- gaseous Sb(OMe)3⁺, doublet, cation of: trimethoxoantimony: ωB97X-D3(BJ) Hirshfeld charge on Sb 0.81 e, q_min (Hirshfeld, one OMe ligand) -0.07 e, highest sum of Hirshfeld atomic charges within one methoxide ligand 0.32 e, integrated spin density on the Sb atom (Hirshfeld partitioning) 0.01, minimum spin population on one MeO ligand (Hirshfeld) 0.00, maximum Hirshfeld spin population on a single methoxide ligand 0.96
- gaseous SbF4, name: antimony tetrafluoride: ωB97X-D3(BJ) Hirshfeld charge on Sb 0.85 e, least positive Hirshfeld partial charge among the fluorine atoms -0.22 e, maximum Hirshfeld atomic charge q_max(F) -0.21 e, integrated spin density on the Sb atom (Hirshfeld partitioning) 0.49, lowest spin population on an individual fluorine atom from Hirshfeld analysis 0.04, highest Hirshfeld spin population among the fluorine atoms 0.21
- gaseous SbOF2⁻, singlet, anion of: difluorooxoantimony: ωB97X-D3(BJ) Hirshfeld charge on Sb 0.31 e, Hirshfeld charge on O -0.60 e, Hirshfeld net atomic charge on each fluorine -0.35 e
- gaseous SbH2(vinyl)⁻, doublet, anion of: dihydrido(vinyl)antimony: ωB97X-D3(BJ) (remark: the ion is at best metastable) Hirshfeld charge on Sb -0.28 e, q_min (Hirshfeld, one terminal H on central Sb) -0.18 e, most positive Hirshfeld partial charge on a single terminal H at the Sb centre -0.16 e, vinyl ligand charge (Hirshfeld) -0.39 e, integrated spin density on the Sb atom (Hirshfeld partitioning) 0.58, minimum Hirshfeld spin population on a terminal H atom bonded to the central Sb 0.14
- gaseous SbH⁻, doublet, anion of: antimony monohydride: ωB97X-D3(BJ) Hirshfeld charge on Sb -0.86 e, Hirshfeld charge on H -0.14 e, integrated spin density on the Sb atom (Hirshfeld partitioning) 0.98, integrated spin density on the H atom (Hirshfeld partitioning) 0.02
- gaseous SbClBr⁺, singlet, cation of: bromochloroantimony: ωB97X-D3(BJ) Hirshfeld charge on Sb 0.85 e, Hirshfeld charge on Cl 0.03 e, Hirshfeld charge on Br 0.12 e
- gaseous Sb(OMe)2⁻, singlet, anion of: dimethoxoantimony: ωB97X-D3(BJ) Hirshfeld charge on Sb -0.20 e, Hirshfeld charge per OMe ligand -0.40 e
- gaseous SbH2I⁻, doublet, anion of: dihydridoiodoantimony: ωB97X-D3(BJ) Hirshfeld charge on Sb -0.17 e, Hirshfeld net atomic charge on each hydrogen -0.09 e, Hirshfeld charge on I -0.66 e, integrated spin density on the Sb atom (Hirshfeld partitioning) 0.72, Hirshfeld spin population on each H atom 0.01, integrated spin density on the I atom (Hirshfeld partitioning) 0.24
- gaseous Sb(CF3)2⁻, singlet, anion of: bis(trifluoromethyl)antimony: ωB97X-D3(BJ) Hirshfeld charge on Sb -0.30 e, Hirshfeld charge on each trifluoromethyl ligand -0.35 e
- gaseous Sb(SiMe3)3, name: tris(trimethylsilyl)antimony: ωB97X-D3(BJ) Hirshfeld charge on Sb -0.11 e, Hirshfeld charge on each trimethylsilyl ligand 0.04 e
- gaseous SbH2Br⁺, doublet, rearranged, cation of: bromodihydridoantimony: ωB97X-D3(BJ) Hirshfeld charge on Sb 0.55 e, least positive Hirshfeld partial charge among the hydrogen atoms -0.01 e, maximum Hirshfeld atomic charge q_max(H) 0.17 e, Hirshfeld charge on Br 0.28 e, integrated spin density on the Sb atom (Hirshfeld partitioning) 0.94, lowest spin population on an individual hydrogen atom from Hirshfeld analysis 0.00
- gaseous SbMe2⁻, singlet, anion of: dimethylantimony: ωB97X-D3(BJ) Hirshfeld charge on Sb -0.46 e, Hirshfeld charge per methyl ligand -0.27 e
- gaseous Sb(CF3)2, name: bis(trifluoromethyl)antimony: ωB97X-D3(BJ) Hirshfeld charge on Sb 0.30 e, Hirshfeld charge on each trifluoromethyl ligand -0.15 e, integrated spin density on the Sb atom (Hirshfeld partitioning) 0.91, Hirshfeld spin population on each trifluoromethyl ligand 0.05
- gaseous Sb(OH)3, name: trihydroxoantimony: ωB97X-D3(BJ) Hirshfeld charge on Sb 0.61 e, minimum Hirshfeld fragment charge q(OH) of one hydroxo ligand -0.21 e, maximum OH ligand charge (Hirshfeld) -0.20 e
- gaseous SbCl2(OMe), name: dichloro(methoxo)antimony: ωB97X-D3(BJ) Hirshfeld charge on Sb 0.56 e, Hirshfeld net atomic charge on each chlorine -0.18 e, Hirshfeld charge of the OMe group -0.19 e
- gaseous Sb(vinyl)Cl2, name: dichloro(vinyl)antimony: ωB97X-D3(BJ) Hirshfeld charge on Sb 0.45 e, vinyl ligand charge (Hirshfeld) -0.07 e, Hirshfeld net atomic charge on each chlorine -0.19 e
- gaseous SbOBr3⁺, doublet, cation of: tribromooxoantimony: ωB97X-D3(BJ) Hirshfeld charge on Sb 0.66 e, Hirshfeld charge on O -0.09 e, least positive Hirshfeld partial charge among the bromine atoms 0.14 e, maximum Hirshfeld atomic charge q_max(Br) 0.15 e, integrated spin density on the Sb atom (Hirshfeld partitioning) 0.04, integrated spin density on the O atom (Hirshfeld partitioning) 0.94
- gaseous SbCl4⁺, singlet, cation of: antimony tetrachloride: ωB97X-D3(BJ) Hirshfeld charge on Sb 0.72 e, Hirshfeld net atomic charge on each chlorine 0.07 e
- gaseous Sb(OMe)2⁺, singlet, cation of: dimethoxoantimony: ωB97X-D3(BJ) Hirshfeld charge on Sb 0.99 e, q_min (Hirshfeld, one OMe ligand) 0.00 e, highest sum of Hirshfeld atomic charges within one methoxide ligand 0.01 e
- gaseous SbOCl3⁻, doublet, anion of: trichlorooxoantimony: ωB97X-D3(BJ) Hirshfeld charge on Sb 0.46 e, Hirshfeld charge on O -0.51 e, least positive Hirshfeld partial charge among the chlorine atoms -0.34 e, maximum Hirshfeld atomic charge q_max(Cl) -0.26 e, integrated spin density on the Sb atom (Hirshfeld partitioning) 0.31, integrated spin density on the O atom (Hirshfeld partitioning) 0.17
- gaseous SbCl3(NH3)⁺, doublet, cation of: amminetrichloroantimony: ωB97X-D3(BJ) Hirshfeld charge on Sb 0.68 e, Hirshfeld net atomic charge on each chlorine -0.04 e, Hirshfeld partial charge of the ammonia ligand 0.44 e, integrated spin density on the Sb atom (Hirshfeld partitioning) 0.34, Hirshfeld spin population on each Cl atom 0.23, Hirshfeld ρ_spin(NH3) -0.01
- gaseous SbO⁺, singlet, cation of: antimony monoxide: ωB97X-D3(BJ) Hirshfeld charge on Sb 1.22 e, Hirshfeld charge on O -0.22 e
- gaseous Sb(CF3)Cl2⁺, doublet, cation of: dichloro(trifluoromethyl)antimony: ωB97X-D3(BJ) Hirshfeld charge on Sb 0.68 e, net charge on the trifluoromethyl ligand from Hirshfeld population analysis 0.32 e, Hirshfeld net atomic charge on each chlorine 0.00 e, integrated spin density on the Sb atom (Hirshfeld partitioning) 0.29, spin population on CF₃ (Hirshfeld) 0.57, Hirshfeld spin population on each Cl atom 0.07
- gaseous SbEtCl2⁺, doublet, cation of: dichloro(ethyl)antimony: ωB97X-D3(BJ) Hirshfeld charge on Sb 0.71 e, Hirshfeld charge of the ethyl ligand 0.29 e, Hirshfeld net atomic charge on each chlorine 0.00 e, integrated spin density on the Sb atom (Hirshfeld partitioning) 0.46, ethyl ligand spin population from Hirshfeld analysis 0.35, Hirshfeld spin population on each Cl atom 0.09